HSE06 hybrid DFT run on RbCdIrBr4Cl2 (C2) finished: formation energy = -1.09 eV per atom
r2SCAN+SOC run on Nb3Ge2Sn (No. 156) finished: average volume per atom = 21.7 Å3/atom
SevenNet-0 (machine-learned potential) run on Sr6SnPbNF (No. 216) finished: formation energy = -1.13 eV per atom
DFT (PBEsol) run on BaIn2S2Se2 (Cccm) finished: static relative permittivity = 10.2